First-principles data

1. cerium-doped Hf0.5Zr0.5O2, antipolar orthorhombic phase (Pbca), dopant concentration 6.25% of cation sites, in-plane lattice fixed to the polar phase's (001) plane at -3% biaxial strain, most stable orientation of this phase, one Hf15Zr15Ce2O64 special quasirandom structure: HSE06 on r2SCAN+rVV10 geometries (remark: not checked against measurements) calculated band gap Eg (counting any defect levels) 4.2 eV
2. polar orthorhombic (Pca21) Hf0.5Zr0.5O2 with Gd on 6.25% of the cation sites and compensating vacancies on 1.56% of the O sites, clamped to the polar phase's (001) plane at -3% biaxial strain, in its own lowest orientation, one quasi-random Hf15Zr15Gd2O63 cell: LDA (remark: not checked against measurements; 4f levels left out) calculated band gap Eg (counting any defect levels) 3.4 eV
3. monoclinic (P21/c) ZrO2 with Si on 6.25% of the cation sites and uncompensated vacancies on 3.12% of the O sites, stress-free, one quasi-random Zr30Si2O62 cell: HSE06 (remark: not checked against measurements) calculated band gap Eg (counting any defect levels) 1.8 eV
4. polar orthorhombic (Pca2_1) Hf0.5Zr0.5O2, Al on 6.25% of cation sites, Ge on 3.12% of cation sites, compensating O vacancies on 1.56% of O sites, zero external stress, single Zr15Hf14Al2GeO63 SQS cell, concerted ferroelectric switching via tetragonal geometry: HSE06 on r2SCAN+rVV10 geometries (remark: the tetragonal structure is distorted) calculated band gap Eg (at the transition state) 5.0 eV
5. Al-substituted rutile TiO2 (8-f.u. supercell, 4 Al_Ti, 2 oxygen vacancies), stress-free P1 structure, lowest-energy arrangement identified: PBEsol (remark: not checked against measurements; the rutile cell is probably only metastable) calculated band gap Eg 2.5 eV
6. anatase TiO2 with 2 La for Ti and 2 Cl for O in 8 formula units, lowest arrangement found, stress-free, space group P-1: HSE06 on r2SCAN+rVV10 geometries (remark: not checked against measurements; the anatase cell is probably only metastable; the anatase cell is partly reconstructed) calculated band gap Eg 4.4 eV
7. wurtzite-type AlN with yttrium substituted on 16.7% of the cation sites, (0001) film, εxx = εyy = -2%, single SQS cell (Al40Y8N48): r2SCAN+rVV10 (remark: the same calculation in HSE06 missed its lab check) calculated band gap Eg (counting any defect levels) 3.9 eV
8. polar orthorhombic (Pca21) Hf0.5Zr0.5O2 with Ti on 6.25% of the cation sites, clamped to the polar phase's (001) plane at 0% biaxial strain, in its own lowest orientation, one quasi-random Hf15Zr15Ti2O64 cell: r2SCAN+rVV10 (remark: not checked against measurements) calculated band gap Eg (counting any defect levels) 3.4 eV
9. Pca2₁ HfO2 with Al on 12.5% and Nb on 12.5% of the cation sites, all stresses relaxed to zero, one SQS model Hf24Al4Nb4O64, homogeneous (not domain-wall) switching with polar and spacer layers swapped: HSE06 on r2SCAN+rVV10 geometries calculated band gap Eg (at the transition state) 4.7 eV
10. gadolinium and cerium co-doped monoclinic ZrO2 (P21/c) on 12.5% and 6.25% of cation sites respectively, with 3.12% of O sites vacant for charge compensation, unstressed, disorder represented by a single Zr26Gd4Ce2O62 quasirandom cell: HSE06 on r2SCAN+rVV10 geometries (remark: not checked against measurements; 4f levels left out) calculated band gap Eg (counting any defect levels) 3.8 eV
11. tetragonal polymorph of ZrO2 (P42/nmc) with germanium replacing 18.8% of the host cations, unstressed, disorder represented by a single Zr26Ge6O64 quasirandom cell: r²SCAN (remark: not checked against measurements) calculated band gap Eg (counting any defect levels) 4.0 eV
12. rutile-type TiO2 with 2 substitutional Al on the Ti sublattice and 1 vacancy on the O sublattice per 8-formula-unit cell, lowest-energy arrangement considered, -2% biaxial epitaxial strain, (110) film, space group Cm, No. 8: r2SCAN+rVV10 (remark: not checked against measurements) calculated band gap Eg 2.6 eV
13. tetragonal (P42/nmc) ZrO2 with Ge on 12.5% of the cation sites, with the dopants clustered on neighbouring sites, stress-free, Zr28Ge4O64 cell: HSE06 on r2SCAN+rVV10 geometries (remark: not checked against measurements) calculated band gap Eg (counting any defect levels) 5.3 eV
14. polar orthorhombic (Pca21) HfO2, (101) film at -2% biaxial strain, uniform polarization reversal with oxygen crossing the cation planes, through Pbcm: HSE06 on r2SCAN+rVV10 geometries calculated band gap Eg (at the transition state) 6.0 eV
15. non-polar orthorhombic HfO2 (space group Pbcn) doped with 3.12 cat.% Si, unstressed, disorder represented by a single Hf31SiO64 quasirandom cell: r2SCAN+rVV10 (remark: not checked against measurements) calculated band gap Eg (counting any defect levels) 5.0 eV
16. Pca2₁ HfO2 with Gd on 3.12% and Ta on 3.12% of the cation sites, zero stress, single Hf30GdTaO64 SQS, lowest-energy unconstrained switching path found, 32 f.u. reversed: HSE06 on r2SCAN+rVV10 geometries (remark: 4f levels left out) calculated band gap Eg (at the transition state) 5.4 eV